Simulation summary

At the ωB97M-V/SMD//B3LYP-D4 level, the Si–O bond-breaking reaction between H2O and the organosilicate low-k model compound Si(CH3)F2-OSiH3 in the aqueous phase (pure water, 3 explicit water molecules added, via the associative pathway) (remark: this method missed its lab check) shows a gas-phase ΔEel part of the activation Gibbs energy at 25 °C of 84.3 kJ/mol, a continuum solvation component of the Gibbs free energy barrier at 25 °C of -56.0 kJ/mol, a zero-point correction to the Gibbs free energy barrier at 25 °C of -1.4 kJ/mol, a ΔH‡_thermal (25 °C, excl. ZPE) of -2.5 kJ/mol and a -TΔS term in the Gibbs free energy barrier at 25 °C of 49.4 kJ/mol.
According to ωB97M-V/SMD//B3LYP-D4, Si-O bond breaking by H2F3⁻ in the water-solvated Si(CH3)2(OH)-OSiH3 cluster model of a low-permittivity organosilicate (with 3 extra explicit water molecules and 1 M etchant, via an associative route) (remark: this method missed its lab check) has a gas-phase ΔEel part of the activation Gibbs energy at 25 °C of -27.7 kJ/mol, a continuum solvation component of the Gibbs free energy barrier at 25 °C of 34.6 kJ/mol, a zero-point correction to the Gibbs free energy barrier at 25 °C of 10.9 kJ/mol, a ΔH‡_thermal (25 °C, excl. ZPE) of -1.3 kJ/mol and a -TΔS term in the Gibbs free energy barrier at 25 °C of 57.0 kJ/mol.
According to ωB97M-V/SMD//B3LYP-D4, the aqueous cleavage of the Si-Ge bond of SiH-Ge at a corner of a ten-atom cage cut from silicon and capped with H, as on a (111) face, with Si elsewhere (a cluster model of SiGe) by HF2⁻ (with 3 extra explicit water molecules and 1 M etchant, via an associative route) (remark: this method missed its lab check; rough, as its top isn't a saddle; ωB97M-V's barriers for Ge and SiGe are far above those from measured etch rates) has a gas-phase ΔEel part of the activation Gibbs energy at 25 °C of -55.8 kJ/mol, a continuum solvation component of the Gibbs free energy barrier at 25 °C of 88.5 kJ/mol, a zero-point correction to the Gibbs free energy barrier at 25 °C of 2.4 kJ/mol, a ΔH‡_thermal (25 °C, excl. ZPE) of 3.3 kJ/mol and a -TΔS term in the Gibbs free energy barrier at 25 °C of 49.0 kJ/mol.
According to ωB97M-V/SMD//B3LYP-D4, the aqueous cleavage of the Si-O bond of Si(OH)3-OB(OH)3⁻ (a cluster model of borosilicate glass) by OH⁻ with N(CH3)4⁺ (3 further explicit waters, etchant at 1 mol/L, its parts already together, associative path) (remark: this method missed its lab check) has a gas-phase ΔEel part of the activation Gibbs energy at 25 °C of 52.5 kJ/mol, a continuum solvation component of the Gibbs free energy barrier at 25 °C of 0.1 kJ/mol, a zero-point correction to the Gibbs free energy barrier at 25 °C of 3.8 kJ/mol, a ΔH‡_thermal (25 °C, excl. ZPE) of -4.9 kJ/mol and a -TΔS term in the Gibbs free energy barrier at 25 °C of 12.5 kJ/mol.
At the ωB97M-V/SMD//B3LYP-D4 level, the aqueous cleavage of the Si-O bond of Si(CH3)2(OH)-OSiH3 (a cluster model of a low-k organosilicate) by HF2⁻ with NH4⁺ (3 further explicit waters, etchant at 1 mol/L, its parts already together, associative path) (remark: this method missed its lab check) shows a gas-phase ΔEel part of the activation Gibbs energy at 25 °C of -16.0 kJ/mol, a continuum solvation component of the Gibbs free energy barrier at 25 °C of 25.3 kJ/mol, a zero-point correction to the Gibbs free energy barrier at 25 °C of 8.6 kJ/mol, a ΔH‡_thermal (25 °C, excl. ZPE) of -1.6 kJ/mol and a -TΔS term in the Gibbs free energy barrier at 25 °C of 56.7 kJ/mol.
At the ωB97M-V/SMD//B3LYP-D4 level, the aqueous oxidation of the Si-Si bond of SiH(SiH3)(OH)-SiH3 (a cluster model of silicon) by peracetic acid with HF (3 further explicit waters, etchant at 1 mol/L, its parts already together, multistep oxidation) (remark: this method missed its lab check) shows a gas-phase ΔEel part of the activation Gibbs energy at 25 °C of 14.8 kJ/mol, a continuum solvation component of the Gibbs free energy barrier at 25 °C of 7.2 kJ/mol, a zero-point correction to the Gibbs free energy barrier at 25 °C of 2.2 kJ/mol, a ΔH‡_thermal (25 °C, excl. ZPE) of -3.2 kJ/mol and a -TΔS term in the Gibbs free energy barrier at 25 °C of 60.9 kJ/mol.
At the ωB97M-V/SMD//B3LYP-D4 level, hydrolysis of the Ta–O bond in the Ta2O5 cluster model TaO(OH)2-OTaO(OH)2 by H2O in aqueous solution (hydrolysis in pure water, 2 additional explicit water molecules) (remark: this method missed its lab check; rough, as its top isn't a saddle; the metal has fewer neighbors than in many solids, so may react far more easily than its film; the metal may hold too few waters; ωB97M-V's barriers on metals are below measured ones; forms with a further bridge, which can be much lower, were left out) shows a gas-phase ΔEel part of the activation Gibbs energy at 25 °C of 64.0 kJ/mol, a continuum solvation component of the Gibbs free energy barrier at 25 °C of -9.4 kJ/mol, a zero-point correction to the Gibbs free energy barrier at 25 °C of 0.8 kJ/mol, a ΔH‡_thermal (25 °C, excl. ZPE) of -0.5 kJ/mol and a -TΔS term in the Gibbs free energy barrier at 25 °C of -1.1 kJ/mol.
At the ωB97M-V/SMD//B3LYP-D4 level, the aqueous cleavage of the Si-Ge bond of Si(GeH3)2(OH)-GeH3 (a cluster model of SiGe) by F⁻ with NH4⁺ (3 further explicit waters, etchant at 1 mol/L, its parts already together, associative path) (remark: this method missed its lab check; ωB97M-V's barriers for Ge and SiGe are far above those from measured etch rates) shows a gas-phase ΔEel part of the activation Gibbs energy at 25 °C of -13.8 kJ/mol, a continuum solvation component of the Gibbs free energy barrier at 25 °C of -8.8 kJ/mol, a zero-point correction to the Gibbs free energy barrier at 25 °C of 7.8 kJ/mol, a ΔH‡_thermal (25 °C, excl. ZPE) of -2.0 kJ/mol and a -TΔS term in the Gibbs free energy barrier at 25 °C of 61.8 kJ/mol.
At the ωB97M-V/SMD//B3LYP-D4 level, nucleophilic cleavage of the Si–Cl bond in Si(SiH3)3–Cl (a cluster model for Si following a halogen etch) by the F⁻ anion in aqueous media (with 6 extra explicit water molecules and 1 M etchant, via an associative route) (remark: this method missed its lab check; rough, as its top isn't a saddle) shows a gas-phase ΔEel part of the activation Gibbs energy at 25 °C of -59.7 kJ/mol, a continuum solvation component of the Gibbs free energy barrier at 25 °C of 26.8 kJ/mol, a zero-point correction to the Gibbs free energy barrier at 25 °C of 4.4 kJ/mol, a ΔH‡_thermal (25 °C, excl. ZPE) of 2.2 kJ/mol and a -TΔS term in the Gibbs free energy barrier at 25 °C of 48.8 kJ/mol.
At the ωB97M-V/SMD//B3LYP-D4 level, the aqueous-phase oxidation of Zn(OH)(H2O)2-SeH (a model cluster for ZnSe) with Br2 at the Zn-Se bond (with 3 extra water molecules treated explicitly, 1 mol L⁻¹ etchant, oxidation via a multistep mechanism) (remark: this method missed its lab check; the metal has fewer neighbors than in many solids, so may react far more easily than its film; the metal may hold too few waters; ωB97M-V's barriers on metals are below measured ones) shows a gas-phase ΔEel part of the activation Gibbs energy at 25 °C of -176.6 kJ/mol, a continuum solvation component of the Gibbs free energy barrier at 25 °C of 112.4 kJ/mol, a zero-point correction to the Gibbs free energy barrier at 25 °C of 10.5 kJ/mol, a ΔH‡_thermal (25 °C, excl. ZPE) of -7.1 kJ/mol and a -TΔS term in the Gibbs free energy barrier at 25 °C of 72.2 kJ/mol.
At the ωB97M-V/SMD//B3LYP-D4 level, hydrolysis of the Zn–S bond in the ZnS cluster model Zn(OH)(H2O)2-SH by H2O in aqueous solution (hydrolysis in pure water, 3 additional explicit water molecules) (remark: this method missed its lab check; the metal has fewer neighbors than in many solids, so may react far more easily than its film; the metal may hold too few waters; ωB97M-V's barriers on metals are below measured ones) shows a gas-phase ΔEel part of the activation Gibbs energy at 25 °C of 72.4 kJ/mol, a continuum solvation component of the Gibbs free energy barrier at 25 °C of -7.8 kJ/mol, a zero-point correction to the Gibbs free energy barrier at 25 °C of -3.6 kJ/mol, a ΔH‡_thermal (25 °C, excl. ZPE) of -1.6 kJ/mol and a -TΔS term in the Gibbs free energy barrier at 25 °C of 3.2 kJ/mol.
At the ωB97M-V/SMD//B3LYP-D4 level, the aqueous cleavage of the Si-O bond of Si(OH)3-OAl(OH)3⁻ (a cluster model of a silicate of Al) by HF with H3O⁺ (1 M pre-complexed etchant, +3 explicit H2O, associative route) (remark: this method missed its lab check; the metal has fewer neighbors than in many solids, so may react far more easily than its film; the metal may hold too few waters; forms with a further bridge, which can be much lower, were left out) shows a gas-phase ΔEel part of the activation Gibbs energy at 25 °C of 85.6 kJ/mol, a zero-point correction to the Gibbs free energy barrier at 25 °C of -14.6 kJ/mol, a ΔH‡_thermal (25 °C, excl. ZPE) of 0.7 kJ/mol and a -TΔS term in the Gibbs free energy barrier at 25 °C of -4.4 kJ/mol.
According to ωB97M-V/SMD//B3LYP-D4, the aqueous cleavage of the Si-Ge bond of SiF3-Ge(SiH3)3 (a cluster model of SiGe) by HF (3 further explicit waters, etchant at 1 mol/L, associative path) (remark: this method missed its lab check; B3LYP-D4 and ωB97M-V disagree, so the saddle may be misplaced; ωB97M-V's barriers for Ge and SiGe are far above those from measured etch rates) has a gas-phase ΔEel part of the activation Gibbs energy at 25 °C of 57.5 kJ/mol, a continuum solvation component of the Gibbs free energy barrier at 25 °C of -48.4 kJ/mol, a zero-point correction to the Gibbs free energy barrier at 25 °C of 4.4 kJ/mol, a ΔH‡_thermal (25 °C, excl. ZPE) of 2.2 kJ/mol and a -TΔS term in the Gibbs free energy barrier at 25 °C of 46.8 kJ/mol.
According to ωB97M-V/SMD//B3LYP-D4, the aqueous oxidation of the Si-Si bond of SiH(OSiH3)(SiH3)-SiH3 (a cluster model of silicon's native oxide) by H2O2 with F⁻ (extra explicit H2O: 3, etchant: 1 M and preassociated, oxidation: multistep) (remark: this method missed its lab check) has a gas-phase ΔEel part of the activation Gibbs energy at 25 °C of -49.4 kJ/mol, a continuum solvation component of the Gibbs free energy barrier at 25 °C of 78.7 kJ/mol, a zero-point correction to the Gibbs free energy barrier at 25 °C of -5.2 kJ/mol, a ΔH‡_thermal (25 °C, excl. ZPE) of 1.2 kJ/mol and a -TΔS term in the Gibbs free energy barrier at 25 °C of 51.5 kJ/mol.
At the ωB97M-V/SMD//B3LYP-D4 level, the aqueous cleavage of the Si-N bond of Si(OSiH3)2(NH2)-NHSiH3 (a cluster model of silicon oxynitride) by HF2⁻ with NH4⁺ (3 further explicit waters, etchant at 1 mol/L, its parts already together, associative path) (remark: this method missed its lab check; probably overstates the barrier, as another protonated group would leave first; ωB97M-V's Si-N barriers are far below those from measured etch rates) shows a gas-phase ΔEel part of the activation Gibbs energy at 25 °C of 19.5 kJ/mol, a continuum solvation component of the Gibbs free energy barrier at 25 °C of 20.1 kJ/mol, a zero-point correction to the Gibbs free energy barrier at 25 °C of -6.7 kJ/mol, a ΔH‡_thermal (25 °C, excl. ZPE) of 1.1 kJ/mol and a -TΔS term in the Gibbs free energy barrier at 25 °C of -2.2 kJ/mol.